r2SCAN+SOC run on SrScHfPt2 (space group I-4m2) finished: volume = 23.2 Å³ per atom
PET-OMat-S (machine-learned potential) run on LaCo2P2 (space group P4/nmm) finished: formation energy = -0.98 eV per atom
OFR2 run on Mn2B (space group I4/mcm) finished: density of states within about 0.4 eV of the Fermi level = 0.968 states/eV per atom
LDA (VWN) run on Rh3Pb (space group Fmmm) finished: calculated band gap = 0.00 eV
r2SCAN+rVV10 run on Sc2In3Ga3N8 (space group Cm), neutral vacancy on the Ga sublattice (VGa) (site 1 of 3), periodic cell with 32 atoms (remark: doubtful: the cell, or its vacuum, may be too small for this result) finished: net spin moment of the cell = 1 μB, largest spin moment on one atom = 0.275 μB
HSE run on TiV2MoN4 (space group P3m1), neutral vacancy on the N sublattice (v_N) (next to 3 Mo and 3 V), relative to the pure elements, supercell of 32 atoms (remark: doubtful: it includes the strain energy of another functional's geometry) finished: formation energy = 2.64 eV
r²SCAN run on TiWAs2 (space group Pmc21) finished: density of states within about 0.4 eV of the Fermi level = 0.408 states/eV per atom
HSE run on Sr4TaTi3O12 (space group Im-3m), neutral B interstitial (B_i), relative to the pure elements, supercell of 40 atoms (remark: doubtful: it includes the strain energy of another functional's geometry) finished: formation energy = 5.60 eV
optPBE-vdW run on NbSn2 (1 0 1) (space group I4/mcm), d_slab = 6.5 Å (remark: doubtful: the cells may differ in a second way, such as a distortion that only some of them made, so their differences needn't come from the stated change) finished: density of states within about 0.2 eV of the Fermi level = 0.785 states/eV per atom
r²SCAN run on BaInP (space group P4/nmm) finished: density of states within about 0.2 eV of the Fermi level = 0.210 states/eV per atom
vdW-DF-cx run on Ti2NAs (space group P63/mmc), Bi on the Ti site (BiTi), substituted fraction x = 1/16 finished: density of states within about 0.4 eV of the Fermi level = 0.428 states/eV per atom
GGA-PBEsol run on FeNi14Si (space group P4/mmm), neutral vacancy on the Ni sublattice (VNi) (site 4 of 5), relative to the pure elements, supercell of 32 atoms finished: formation energy = 1.45 eV
mBEEF run on Pd2AgS3 (space group P-3m1), Te substituting for S, 1 in 18 (remark: doubtful: it includes the strain energy of another functional's geometry) finished: substitution energy = 0.12 eV
GGA-PBEsol run on FeTi2Si2 (0 1 0) (space group C2/m), d_slab = 5.6 Å finished: net magnetic moment = 0.37 μB per atom
MS0 run on Pb4S3Se (1 0 0) (space group P21/m), d_slab = 7.9 Å finished: calculated band gap = 1.44 eV
LAK run on Mg2SiO4 (space group P-3m1), Nb on the Si site (NbSi), substituted fraction x = 1/6 finished: net spin moment of the cell = 1 μB, largest spin moment on one atom = 0.854 μB